When a freestanding (110)-oriented rutile SnO2 (P42/mnm) film 6 cation layers thick (2×1 cell, bare, doped with 2 In for Sn and 1 O vacancy per 43 Å² cell, dopants in the second cation layer) is calculated with LDA on r2SCAN+rVV10 geometries (remark: the same calculation in r2SCAN+rVV10 missed its lab check), the In segregation energy from the middle of the slab, negative values favourable is -0.078 eV per In.